DFT results

At the HSE06 on r²SCAN geometries level, a Zn atom (bonded to 5 O; to 4 O without the defect; 2.41 Å from the defect) at interstitial H (charge -1; as a hydroxyl; nearest metals Zn at 2.4 Å, Ga at 2.5 Å, In at 2.5 Å, In at 2.8 Å and Ga at 3.2 Å) in low-density a-InGaZnO4 model with ρ = 5.53 g·cm⁻³ (remark: such values missed their lab check; a learned potential made the glass; metals trap two of the electrons, and in HSE06 such forms are almost never as stable as charge +1; includes a lasting rearrangement of the glass) shows a quadrupole coupling C_Q of ⁶⁷Zn of -18.6 MHz.